- hexagonal GaN (P63mc) in which Mg substitutes for 1.39% of the Ga (dopant concentration 6.1×10²⁰ cm⁻³), periodically doped with neutral impurities, r2SCAN cell parameters from before doping, excluding SOC: TASK on r2SCAN geometries (remark: the same calculation in HSE06 missed its lab check) c-axis optical mass m*_opt (undoped host, rigid bands, same hole concentration) 1.47 m₀, optical (conductivity) effective mass of holes normal to the c axis (undoped host, RBA, same carrier density) 1.41 m₀
- hexagonal GaN (P63mc) in which Cd substitutes for 2.08% of the Ga (dopant concentration 9.2×10²⁰ cm⁻³), periodically doped with neutral impurities, r2SCAN cell parameters from before doping, excluding SOC: TASK on r2SCAN geometries (remark: the same calculation in HSE06 missed its lab check) c-axis optical mass m*_opt (undoped host, rigid bands, same hole concentration) 1.43 m₀, optical (conductivity) effective mass of holes normal to the c axis (undoped host, RBA, same carrier density) 1.40 m₀
- heavily fluorine-doped ZnO (P63mc, 2.78% of the oxygen replaced, 1.2×10²¹ dopant atoms/cm³), periodically doped with neutral impurities, r2SCAN cell parameters from before doping, excluding SOC: TASK on r2SCAN geometries (remark: the same calculation in HSE06 missed its lab check) Drude effective mass in the c direction of the dopant-free host with the same number of electrons in rigid bands 0.447 m₀, optical mass tensor component normal to c for undoped host bands rigidly filled to the same electron density 0.467 m₀
- 2H-MoSe2 (P63/mmc) with 12.5% of the Mo atoms replaced by V (2.0×10²¹ cm⁻³), bulk layered host at its undoped r2SCAN+rVV10 lattice constants, regularly spaced neutral dopants, without spin-orbit effects: r2SCAN on r2SCAN+rVV10 geometries (remark: the same calculation in HSE06 missed its lab check) c-axis optical mass m*_opt (undoped host, rigid bands, same hole concentration) 1.53 m₀, optical (conductivity) effective mass of holes normal to the c axis (undoped host, RBA, same carrier density) 0.905 m₀
- hexagonal ZnO (P63mc) in which Ga substitutes for 2.08% of the Zn (dopant concentration 8.8×10²⁰ cm⁻³), periodically doped with neutral impurities, r2SCAN cell parameters from before doping, excluding SOC: TASK on r2SCAN geometries (remark: the same calculation in HSE06 missed its lab check) Drude effective mass in the c direction of the dopant-free host with the same number of electrons in rigid bands 0.420 m₀, optical mass tensor component normal to c for undoped host bands rigidly filled to the same electron density 0.439 m₀
- heavily iodine-doped ZnO (P63mc, 6.25% of the oxygen replaced, 2.6×10²¹ dopant atoms/cm³), periodically doped with neutral impurities, r2SCAN cell parameters from before doping, excluding SOC: r2SCAN meta-GGA (remark: the same calculation in HSE06 missed its lab check) Drude effective mass in the c direction of the dopant-free host with the same number of electrons in rigid bands 0.570 m₀, optical mass tensor component normal to c for undoped host bands rigidly filled to the same electron density 0.592 m₀
- niobium-doped SnO2 (P42/mnm) with [Nb_Sn] = 8.6×10²⁰ cm⁻³ (3.12% of that sublattice), periodically doped with neutral impurities, r2SCAN cell parameters from before doping, excluding SOC: LAK on r2SCAN geometries (remark: the same calculation in HSE06 missed its lab check; dopant states pin the Fermi level, so the carrier count is an estimate) Drude effective mass in the c direction of the dopant-free host with the same number of electrons in rigid bands 0.271 m₀, optical mass tensor component normal to c for undoped host bands rigidly filled to the same electron density 0.328 m₀
- Si3Ge (P-4m2) containing 1.5×10²¹ Al atoms/cm³ in place of 12.5% of the Ge atoms, ordered alloy, neutral dopants in a periodic supercell, undoped r2SCAN lattice parameters, without SOC: HSE06 on r2SCAN geometries (remark: this method missed its lab check) c-axis optical mass m*_opt (undoped host, rigid bands, same hole concentration) 0.374 m₀, optical (conductivity) effective mass of holes normal to the c axis (undoped host, RBA, same carrier density) 0.375 m₀
- GaN (P63mc) with O on 6.25% of the N sites (2.7×10²¹ cm⁻³), periodic array of neutral dopants, at the undoped r2SCAN lattice, no spin-orbit coupling: r2SCAN meta-GGA (remark: the same calculation in HSE06 missed its lab check) Drude effective mass in the c direction of the dopant-free host with the same number of electrons in rigid bands 0.593 m₀, optical mass tensor component normal to c for undoped host bands rigidly filled to the same electron density 0.663 m₀
- 2H-WS2:As (P63/mmc, 6.25% S-site substitution, [As] = 2.3×10²¹ cm⁻³), bulk layered host at its undoped r2SCAN+rVV10 lattice constants, regularly spaced neutral dopants, without spin-orbit effects: TASK on r2SCAN+rVV10 geometries (remark: the same calculation in HSE06 missed its lab check) c-axis optical mass m*_opt (undoped host, rigid bands, same hole concentration) 1.17 m₀, optical (conductivity) effective mass of holes normal to the c axis (undoped host, RBA, same carrier density) 0.724 m₀
- 4H-SiC (P63mc) with P on 1.56% of the Si sites (7.6×10²⁰ cm⁻³), periodic array of neutral dopants, site beside 4 C (quasi-cubic), at the undoped r2SCAN lattice, site symmetry 3m, no spin-orbit coupling: LAK on r2SCAN geometries (remark: the same calculation in HSE06 missed its lab check; another form is close in energy, and other methods may prefer it) Drude effective mass in the c direction of the dopant-free host with the same number of electrons in rigid bands 0.566 m₀, optical mass tensor component normal to c for undoped host bands rigidly filled to the same electron density 0.388 m₀
- InGaZnO4 (space group R3m) doped with 3.1×10²¹ cm⁻³ Nb on 25% of the Ga sites, periodically doped crystal, Ga and Zn segregated by layer, neutral dopants in a C_s configuration, cell held at the pristine r2SCAN size and shape, no spin-orbit interaction: r2SCAN meta-GGA (remark: the same calculation in HSE06 missed its lab check; another form is close in energy, and other methods may prefer it; dopant states pin the Fermi level, so the carrier count is an estimate) Drude effective mass in the c direction of the dopant-free host with the same number of electrons in rigid bands 0.990 m₀, optical mass tensor component normal to c for undoped host bands rigidly filled to the same electron density 0.523 m₀
- heavily boron-doped 4H-SiC (P6_3mc) with 0.781% silicon-site substitution (3.8×10²⁰ cm⁻³), periodic supercell, dopant charge state q = 0, h site next to 4 C, undoped r2SCAN cell parameters, site point group 3m, SOC not included: TASK on r2SCAN geometries (remark: the same calculation in HSE06 missed its lab check; another form is close in energy, and other methods may prefer it) c-axis optical mass m*_opt (undoped host, rigid bands, same hole concentration) 1.13 m₀, optical (conductivity) effective mass of holes normal to the c axis (undoped host, RBA, same carrier density) 1.14 m₀
- Ti-doped InGaZnO4 (R3m, 4% of Ga sites, 4.9×10²⁰ cm⁻³), Ga and Zn on separate crystal planes, periodically arranged neutral dopants, cell fixed to the undoped r2SCAN one, spin-orbit interaction omitted: LAK on r2SCAN geometries (remark: the same calculation in HSE06 missed its lab check) Drude effective mass in the c direction of the dopant-free host with the same number of electrons in rigid bands 0.361 m₀, optical mass tensor component normal to c for undoped host bands rigidly filled to the same electron density 0.358 m₀
- 2H-MoSe2 (P63/mmc) with As on 1.56% of the Se sites (5.0×10²⁰ cm⁻³), bulk layered crystal, periodic array of neutral dopants, at the undoped r2SCAN+rVV10 lattice, no spin-orbit coupling: LAK on r2SCAN+rVV10 geometries (remark: the same calculation in HSE06 missed its lab check) c-axis optical mass m*_opt (undoped host, rigid bands, same hole concentration) 1.34 m₀, optical (conductivity) effective mass of holes normal to the c axis (undoped host, RBA, same carrier density) 0.872 m₀
- ZnO (P63mc) with Al on 1.39% of the Zn sites (5.9×10²⁰ cm⁻³), periodic array of neutral dopants, at the undoped r2SCAN lattice, no spin-orbit coupling: r2SCAN meta-GGA (remark: the same calculation in HSE06 missed its lab check) Drude effective mass in the c direction of the dopant-free host with the same number of electrons in rigid bands 0.385 m₀, optical mass tensor component normal to c for undoped host bands rigidly filled to the same electron density 0.401 m₀
- 4H-SiC (P63mc) with N on 6.25% of the C sites (3.0×10²¹ cm⁻³), periodic array of neutral dopants, site beside 4 Si (quasi-cubic), at the undoped r2SCAN lattice, site symmetry 3m, no spin-orbit coupling: HSE06 on r2SCAN geometries (remark: this method missed its lab check; another form is close in energy, and other methods may prefer it) Drude effective mass in the c direction of the dopant-free host with the same number of electrons in rigid bands 1.37 m₀, optical mass tensor component normal to c for undoped host bands rigidly filled to the same electron density 0.377 m₀
- InGaZnO4 (space group R3m) doped with 1.4×10²¹ cm⁻³ Si on 11.1% of the Zn sites, Ga and Zn on separate crystal planes, periodically arranged neutral dopants, cell fixed to the undoped r2SCAN one, spin-orbit interaction omitted: HSE06 on r2SCAN geometries (remark: this method missed its lab check) Drude effective mass in the c direction of the dopant-free host with the same number of electrons in rigid bands 1.05 m₀, optical mass tensor component normal to c for undoped host bands rigidly filled to the same electron density 0.514 m₀
- ZnO (P63mc) with Nb on 6.25% of the Zn sites (2.6×10²¹ cm⁻³), periodic array of neutral dopants, at the undoped r2SCAN lattice, no spin-orbit coupling: TASK on r2SCAN geometries (remark: the same calculation in HSE06 missed its lab check) Drude effective mass in the c direction of the dopant-free host with the same number of electrons in rigid bands 0.545 m₀, optical mass tensor component normal to c for undoped host bands rigidly filled to the same electron density 0.567 m₀
- hexagonal ZnO (P63mc) in which H substitutes for 2.08% of the O (dopant concentration 8.8×10²⁰ cm⁻³), periodic dopant array, charge state q = 0, cell fixed to the undoped r2SCAN lattice, local symmetry 3m, no SOC: TASK on r2SCAN geometries (remark: the same calculation in HSE06 missed its lab check; another form is close in energy, and other methods may prefer it) Drude effective mass in the c direction of the dopant-free host with the same number of electrons in rigid bands 0.420 m₀, optical mass tensor component normal to c for undoped host bands rigidly filled to the same electron density 0.439 m₀
- SnO2 (P42/mnm) with H on 1.56% of the O sites (8.6×10²⁰ cm⁻³), periodic array of neutral dopants, at the undoped r2SCAN lattice, no spin-orbit coupling: TASK on r2SCAN geometries (remark: the same calculation in HSE06 missed its lab check) Drude effective mass in the c direction of the dopant-free host with the same number of electrons in rigid bands 0.343 m₀, optical mass tensor component normal to c for undoped host bands rigidly filled to the same electron density 0.415 m₀
- hexagonal GaN (P63mc) in which Ge substitutes for 2.08% of the Ga (dopant concentration 9.2×10²⁰ cm⁻³), periodically doped with neutral impurities, r2SCAN cell parameters from before doping, excluding SOC: LAK on r2SCAN geometries (remark: the same calculation in HSE06 missed its lab check) Drude effective mass in the c direction of the dopant-free host with the same number of electrons in rigid bands 0.390 m₀, optical mass tensor component normal to c for undoped host bands rigidly filled to the same electron density 0.437 m₀
- 4H-SiC (space group P6₃mc) in which As replaces 2.08% of the Si atoms (1.0×10²¹ cm⁻³), ordered neutral k-site dopants, 4 C neighbors, undoped-host lattice (r2SCAN), site sym. 3m, w/o SOC: r2SCAN meta-GGA (remark: the same calculation in HSE06 missed its lab check; another form is close in energy, and other methods may prefer it) Drude effective mass in the c direction of the dopant-free host with the same number of electrons in rigid bands 0.613 m₀, optical mass tensor component normal to c for undoped host bands rigidly filled to the same electron density 0.374 m₀
- Ta-substituted 2H-MoSe2 (P63/mmc, 4.17% of Mo replaced, N_Ta = 6.7×10²⁰ cm⁻³), bulk layered host at its undoped r2SCAN+rVV10 lattice constants, regularly spaced neutral dopants, without spin-orbit effects: LAK on r2SCAN+rVV10 geometries (remark: the same calculation in HSE06 missed its lab check) c-axis optical mass m*_opt (undoped host, rigid bands, same hole concentration) 1.26 m₀, optical (conductivity) effective mass of holes normal to the c axis (undoped host, RBA, same carrier density) 0.896 m₀